tungsten titanium vanadium carbide (WTi$_2$VC$_4$) in No. 160 by r2SCAN+SOC (remark: doubtful: it includes the strain energy of another functional's geometry) → energy of formation -0.7 eV per atom
Cs-Na-Bi compound CsNa$_2$Bi in No. 59, uniaxial [010] strain of -1.5% by MACE-MPA-0 (machine-learned potential) → lowest optical phonon at the zone centre (negative if imaginary) 37.32 cm⁻¹